## trigonal Rb2LiIrI6 (space group P-3m1)
r2SCAN+rVV10 results
net magnetic moment: 0.0 μB/atom

## monoclinic Rb2MgHfS4 (space group C2)
r2SCAN+rVV10 results
net magnetic moment: 0.0 μB/atom

## orthorhombic Cs2PdO2 (space group Immm)
GGA-PBE results
net magnetic moment: 0.0 μB/atom

## BaZn2P2 (space group I4/mmm)
LAK results
net magnetic moment: 0.0 μB/atom